Simulation summary

amorphous InGaZnO4 of low density (4.75 g/cm³), Ga atom (neighbours O at 1.88, 1.92, 2.00 and 2.01 Å; H at 1.68 Å; nearest metal Zn at 2.77 Å; 1.68 Å from the defect) at interstitial H (charge -1; as H on metal; nearest metals Ga at 1.7 Å, Zn at 1.8 Å, Ga at 3.1 Å, In at 3.4 Å and In at 3.5 Å); r2SCAN (remark: not checked against measurements; a learned potential made the glass; usually not the lowest form at this charge; without the cell's charged background, about 0.2 eV higher per unit of positive charge; with the core hole its sign may differ); initial-state ΔBE(Ga 1s) vs. the Ga mean in the defect-free film: -0.11 eV; initial-state contribution to the Ga 1s binding energy shift, referenced to the same atom with no defect present: -0.45 eV